VMn2Al5 (I4/mmm), (100) surface, 5.7 Å film by r2SCAN (remark: doubtful) -> work function φ 4.54 eV
ZrAuGe2 (P4/nmm), Si substituting for Ge (next to 4 Ge and 4 Zr), 1 in 16 by AM05 -> N(E) within ~0.4 eV of E_F 0.452 states/eV per atom